First-principles data

- RhGa4 [P-421c], (101) facet, t_film = 7.9 Å: SevenNet-0 (machine-learned potential) (remark: doubtful: the cells may differ in a second way, such as a distortion that only some of them made, so their differences needn't come from the stated change) surface energy σ 0.53 J/m2
- CuPt-ordered Ga2PAs, (11-20) facet, t_film = 5.9 Å: SevenNet-0 (machine-learned potential) surface energy σ 0.63 J/m2
- Y3Ag2In [P4/mmm], (110) facet, t_film = 7.6 Å: HSE03 (remark: doubtful: it includes the strain energy of another functional's geometry) surface energy σ 1.04 J/m2
- Rb2Te5 [C2/m], (001) facet, t_film = 15.3 Å: vdW-DF2 (remark: doubtful: it includes the strain energy of another functional's geometry) surface energy σ 0.21 J/m2
- lakargiite (CaZrO3), (001) facet, t_film = 5.6 Å: vdW-DF2 (remark: doubtful: it includes the strain energy of another functional's geometry) surface energy σ 1.15 J/m2
- Ag9Cu [P4/mmm], (101) surface, 8.5 Å film: CHGNet 0.3.0 (machine-learned potential) surface energy σ 0.65 J/m2
- In3AlN2As2 [Cm], (010) facet, t_film = 9.1 Å: optPBE-vdW (remark: doubtful: it includes the strain energy of another functional's geometry) surface energy σ 0.35 J/m2
- Y3RhIn2Al3 [P-62m], (10-10) surface, 18.5 Å film: r²SCAN+SOC surface energy σ 1.24 J/m2
- Nb7Ir6 [R-3m], (10-11) facet, t_film = 13.4 Å: LDA (remark: doubtful: it includes the strain energy of another functional's geometry) surface energy σ 3.23 J/m2
- FeCo8 [I4/mmm], (100) facet, t_film = 11.1 Å: r²SCAN (remark: doubtful: it includes the strain energy of another functional's geometry) surface energy σ 2.77 J/m2
- Ca2MoO5 [C2], (100) facet, t_film = 8.6 Å: HSE06 surface energy σ 1.01 J/m2
- MgPt2Ni [I4/mmm], (100) facet, t_film = 5.9 Å: GGA-PBEsol surface energy σ 1.94 J/m2
- CaNi2Ga [P63/mmc], (10-10) facet, t_film = 10.6 Å: r²SCAN+rVV10 surface energy σ 1.90 J/m2
- NbRu5 [Cmmm], (100) surface, 5.7 Å film: vdW-DF3-opt1 (remark: doubtful: it includes the strain energy of another functional's geometry) surface energy σ 3.38 J/m2
- In3Ga2AsSb4 [Cm], (010) surface, 8.9 Å film: MACE-MPA-0+D3(BJ) (machine-learned potential) surface energy σ 0.60 J/m2
- CsCuS [Cmcm], (100) facet, t_film = 10.5 Å: r²SCAN surface energy σ 0.28 J/m2
- Pd6Cu2Ge [C2/m], (001) facet, t_film = 15.4 Å: HSE06 (remark: doubtful: it includes the strain energy of another functional's geometry) surface energy σ 1.62 J/m2
- Co3Pt3Ni2 [Immm], (010) facet, t_film = 9.3 Å: EAM (force field) surface energy σ 2.47 J/m2
- Y3C2 [R-3m], (11-20) surface, 7.2 Å film: r²SCAN surface energy σ 1.47 J/m2
- PbCuF4 [C2/m], (010) facet, t_film = 11.5 Å: GGA-PBEsol surface energy σ 0.32 J/m2
- Ta2Nb2CrN5 [I4mm], (110) facet, t_film = 4.3 Å: r²SCAN (remark: not the ground state) surface energy σ 1.36 J/m2
- Sc2MnRh3 [Cmmm], (100) facet, t_film = 6.5 Å: r²SCAN+rVV10 surface energy σ 2.19 J/m2
- Pt2NiCuAl6 [P3m1], (11-20) surface, 4.1 Å film: GGA-PBEsol surface energy σ 1.60 J/m2
- VNi3 [Pmmn], (100) facet, t_film = 8.1 Å: LDA (VWN) (remark: doubtful: it includes the strain energy of another functional's geometry) surface energy σ 2.72 J/m2
- NiAgCu2 [R3m], (11-20) surface, 3.9 Å film: EAM (force field) surface energy σ 1.50 J/m2
- FeCu2Al4 [R-3m], (11-20) facet, t_film = 10.2 Å: SevenNet-0 (machine-learned potential) surface energy σ 1.08 J/m2
- Bi2Ti2O7 [C2/m], (110) facet, t_film = 5.6 Å: LDA (remark: doubtful: it includes the strain energy of another functional's geometry) surface energy σ 0.92 J/m2
- CaLa2HfO6 [P21/c], (010) facet, t_film = 11.9 Å: r²SCAN surface energy σ 1.12 J/m2
- Co4Cu [I4/m], (101) surface, 8.9 Å film: r²SCAN+rVV10 (remark: doubtful: it includes the strain energy of another functional's geometry) surface energy σ 2.91 J/m2
- BaIrPdO6 [P312], (11-20) facet, t_film = 7.8 Å: GGA-PBEsol surface energy σ 1.00 J/m2
- NbPtSi [Pnma], (001) facet, t_film = 7.4 Å: HSE06 (remark: doubtful: it includes the strain energy of another functional's geometry) surface energy σ 2.44 J/m2
- RhPt [I41/amd], (110) facet, t_film = 5.4 Å: r²SCAN surface energy σ 2.44 J/m2